1. Ca2Pt4ZnSn3 (space group P-4m2), neutral Sn vacancy (4-fold site), 30-atom cell, from the pure elements: AM05 (remark: doubtful: it includes the strain energy of another functional's geometry) energy of formation 2.44 eV
2. In6P2As3Sb (space group C2), neutral Sb-on-P antisite (site 1 of 2), 36-atom cell, from the pure elements: MACE-MPA-0+D3(BJ) (machine-learned potential) energy of formation 0.44 eV
3. orthorhombic CuZnCr4S8 (space group F222), Cu_S^{0} center (next to 3 Cr and 1 Cu), 28-atom cell, μi = μi(pure element): r2SCAN meta-GGA energy of formation 2.89 eV
4. trigonal Y3Zn2Ga (space group P-3m1), v_Zn^{0} center, 36-atom cell, μi = μi(pure element): BEEF-vdW (remark: doubtful: it includes the strain energy of another functional's geometry) energy of formation 1.31 eV
5. La5Pd2Au (space group I4/mcm), neutral Pd-on-Au antisite, 32-atom cell, from the pure elements: r2SCAN meta-GGA energy of formation 0.23 eV
6. orthorhombic BeZnS2 (space group Pna2_1), v_Be^{0} center, 32-atom cell, μi = μi(pure element): r2SCAN+D3(BJ) energy of formation 5.15 eV
7. tetragonal Pd5BiAs (space group P4/mmm), Bi_Pd^{0} center (11-fold site), 28-atom cell, μi = μi(pure element): r2SCAN+SOC energy of formation 2.32 eV
8. Sc4CSb2 (space group I4/mmm), neutral Sc vacancy (10-fold site), 35-atom cell, from the pure elements: r2SCAN+D3(BJ)-ATM energy of formation 1.50 eV
9. tetragonal PrCoGe (space group P4/nmm), v_Pr^{0} center, 24-atom cell, μi = μi(pure element): GGA-PBEsol (remark: doubtful) energy of formation 3.01 eV
10. cubic LiLuNiSn (space group F-43m), v_Li^{0} center, 32-atom cell, μi = μi(pure element): GGA-PBEsol energy of formation 0.27 eV
11. NiAl (space group P-3m1), neutral Ni vacancy (next to 12 Ni), 54-atom cell, Al-rich: GGA-PBEsol energy of formation 1.56 eV
12. orthorhombic Al2NP (space group Pmn2_1), H_i^{0} center, 32-atom cell, μi = μi(pure element): HSE06 hybrid DFT (remark: doubtful: it includes the strain energy of another functional's geometry) energy of formation 0.70 eV